Computed values

compound, symmetry, method, absorption of a small sphere in water (400 to 700 nm) [μm²/μm³], absorption of a small sphere in water (700 to 1350 nm) [μm²/μm³]
LaRh3GeB, Cmcm, r²SCAN, 14, 4.3